Computed values

monoclinic HfO2 (space group P21/c), Ba on Hf's site next to S on O's site, charge +1, spin 1/2, on the O site with 3 Hf at a mean 2.08 Å, about C1 symmetry, nucleus: Hf with 7 O at 2.09 to 2.27 Å and 1 S at 2.54 Å, 2.54 Å from the atom with the most spin by DD-PBE0 on HSE06 geometries (remark: this charge is never the stable one; the isotropic part lacks core polarization) -> isotropic hyperfine coupling constant of ¹⁷⁷Hf -6.34 MHz, ¹⁷⁷Hf anisotropic hyperfine parameter b (A∥ = a + 2b) 0.34 MHz